Ga vacancy near the HfO$_{2}$/GaN(0001) interface, 0.9 Å into the GaN from interface 1, the Ga face, (0001), of GaN against HfO2, at a site bonded to 3 N + 1 O by HSE06 (remark: one site in one model; the defect moves or rebonds away from this site; includes a wider rearrangement of the stack; not converged with the cell's size; this method missed its lab check) => +1/-2 trap level above the GaN valence band edge 1.90 eV, conduction band minimum of GaN minus the (+1/-2) charge transition level 1.31 eV, Fermi level above the amorphous HfO$_{2}$ VBM at which charge states +1 and -2 have equal formation energy 2.96 eV, CTL (+1/-2) depth below the a-HfO$_{2}$ CBM 2.59 eV